First-principles data

GaAl$_{6}$PAs$_{6}$ (P1) was studied in HSE06@PBE, where its computed widest DOS gap near the Fermi level E$_{F}$ equals 2.079 eV and its computed HOMO-LUMO energy gap ΔE$_{HL}$ equals 2.079 eV. Within r2SCAN+rVV10+SOC, SnPbSSe (Pmc2$_{1}$) is found to have a computed widest DOS gap near the Fermi level E$_{F}$ of 0.516 eV and a computed HOMO-LUMO energy gap ΔE$_{HL}$ of 0.516 eV. monoclinic indium germanate was studied in LDA, where its computed widest DOS gap near the Fermi level E$_{F}$ equals 1.643 eV and its computed HOMO-LUMO energy gap ΔE$_{HL}$ equals 1.643 eV. Experiment gives it a band gap of 4.43 eV. Nb$_\text{Sn}$ (site 3 of 4) in ordered SnS$_{1.5}$Se$_{0.5}$ (P1) (1/8 substitution) was studied in PBE0, where its computed widest DOS gap near the Fermi level E$_{F}$ equals 0.446 eV and its computed HOMO-LUMO energy gap ΔE$_{HL}$ equals 0.000 eV. Se$_\text{P}$ (site 2 of 2) in ordered AlP$_{0.75}$As$_{0.25}$ (P$\bar{4}$m2) ((001)-oriented, in-plane biaxial strain of +1.5%, 1 of 12 sites doped) was studied in TPSS, where its computed widest DOS gap near the Fermi level E$_{F}$ equals 1.431 eV and its computed HOMO-LUMO energy gap ΔE$_{HL}$ equals 0.000 eV. ilmenite-type ZnGeO3 (R-3) was studied in HSE06, where its computed widest DOS gap near the Fermi level E$_{F}$ equals 3.904 eV and its computed HOMO-LUMO energy gap ΔE$_{HL}$ equals 3.904 eV. Within PBE, TiGeO$_{4}$ (Pnc2) is found to have a computed widest DOS gap near the Fermi level E$_{F}$ of 2.379 eV and a computed HOMO-LUMO energy gap ΔE$_{HL}$ of 2.379 eV. Neutral v$_\text{Ni}$ in MgNiO$_{2}$ (R$\bar{3}$m) (28-site supercell) was studied in PBE+U, where its computed widest DOS gap near the Fermi level E$_{F}$ equals 2.965 eV and its computed HOMO-LUMO energy gap ΔE$_{HL}$ equals 0.000 eV. Within HSE06, GeSiC2 (P-6m2) is found to have a computed widest DOS gap near the Fermi level E$_{F}$ of 2.298 eV and a computed HOMO-LUMO energy gap ΔE$_{HL}$ of 2.298 eV. Within LDA, Mg$_{2}$TiGeO$_{6}$ (R3) is found to have a computed widest DOS gap near the Fermi level E$_{F}$ of 3.281 eV and a computed HOMO-LUMO energy gap ΔE$_{HL}$ of 3.281 eV. Within HSE06@PBE, Hg$_{2}$ZnTe$_{3}$ (C2) is found to have a computed widest DOS gap near the Fermi level E$_{F}$ of 0.832 eV and a computed HOMO-LUMO energy gap ΔE$_{HL}$ of 0.832 eV. Within r2SCANh, neutral Na$_\text{Li}$ in Na$_{4}$Li$_{2}$MnCl$_{8}$ (I4/mmm) (30-site supercell) is found to have a computed widest DOS gap near the Fermi level E$_{F}$ of 5.123 eV, a computed HOMO-LUMO energy gap ΔE$_{HL}$ of 5.123 eV, a total spin magnetic moment of the cell of 10 μB and a maximum site-projected spin moment of 4.509 μB. Within PBE, Zr$_\text{Sc}$ (site 2 of 2) in Sc$_{2}$GaAlO$_{6}$ (R3) (1/8 substitution) is found to have a computed widest DOS gap near the Fermi level E$_{F}$ of 4.244 eV and a computed HOMO-LUMO energy gap ΔE$_{HL}$ of 0.000 eV. Neutral v$_\text{O}$ (site 6 of 8) in Mg$_{3}$In$_{2}$SiO$_{8}$ (P1) (28-site supercell) was studied in HSE06@PBE, where its computed widest DOS gap near the Fermi level E$_{F}$ equals 2.136 eV and its computed HOMO-LUMO energy gap ΔE$_{HL}$ equals 2.136 eV. Within HSE06, neutral Cr$_\text{Au}$ in AuCrO$_{2}$ (C2/m) (32-site supercell) is found to have a computed widest DOS gap near the Fermi level E$_{F}$ of 0.822 eV, a computed HOMO-LUMO energy gap ΔE$_{HL}$ of 0.822 eV, a total spin magnetic moment of the cell of 5 μB and a maximum site-projected spin moment of 3.140 μB. A neutral Li vacancy in Li2O (Fm-3m) (48-atom cell) was studied in PBE, where its computed widest DOS gap near the Fermi level E$_{F}$ equals 5.163 eV and its computed HOMO-LUMO energy gap ΔE$_{HL}$ equals 0.000 eV. Experimentally, undoped Li2O (Fm-3m) has a band gap of 8.0 eV (single crystal). A neutral Si-on-Ge antisite in SiGe (R-3m) (52-atom cell) was studied in AM05, where its computed widest DOS gap near the Fermi level E$_{F}$ equals 0.359 eV and its computed HOMO-LUMO energy gap ΔE$_{HL}$ equals 0.359 eV. In the lab, Si0.5Ge0.5 (alloy, amorphous) shows an optical gap of 1.43 eV (film, hydrogenated a-Si,Ge:H, about 50 at.% Ge, magnetron sputtered, Tauc plot). Within PBE, Sb$_\text{Sn}$ (site 1 of 2) in HfSn$_{2}$GeO$_{8}$ (Cmm2) (1/4 substitution) is found to have a computed widest DOS gap near the Fermi level E$_{F}$ of 0.914 eV and a computed HOMO-LUMO energy gap ΔE$_{HL}$ of 0.000 eV. Within PBE+D3(BJ), a neutral Si-on-Ge antisite in Ge3Si3N8 (R3) (28-atom cell) is found to have a computed widest DOS gap near the Fermi level E$_{F}$ of 3.282 eV and a computed HOMO-LUMO energy gap ΔE$_{HL}$ of 3.282 eV. Within LDA, neutral Ge$_\text{i}$ in ordered Ge$_{0.5}$Si$_{2.5}$N$_{4}$ (Pm) (28-site supercell) is found to have a computed widest DOS gap near the Fermi level E$_{F}$ of 2.836 eV and a computed HOMO-LUMO energy gap ΔE$_{HL}$ of 0.075 eV. Within PBE, a nanosheet of Zr$_{4}$N$_{4}$Cl$_{3}$Br is found to have a computed widest DOS gap near the Fermi level E$_{F}$ of 1.785 eV and a computed HOMO-LUMO energy gap ΔE$_{HL}$ of 1.785 eV. Within r2SCAN+rVV10, tetragonal barium peroxide is found to have a computed widest DOS gap near the Fermi level E$_{F}$ of 2.683 eV and a computed HOMO-LUMO energy gap ΔE$_{HL}$ of 2.683 eV. Neutral v$_\text{O}$ (site 2 of 4) in LuScTa$_{2}$O$_{8}$ (C2) (24-site supercell) was studied in HSEsol, where its computed widest DOS gap near the Fermi level E$_{F}$ equals 2.934 eV and its computed HOMO-LUMO energy gap ΔE$_{HL}$ equals 1.974 eV. Cu$_{2}$InGaO$_{4}$ (Pmma) was studied in PBEsol+D3, where its computed widest DOS gap near the Fermi level E$_{F}$ equals 0.514 eV and its computed HOMO-LUMO energy gap ΔE$_{HL}$ equals 0.514 eV.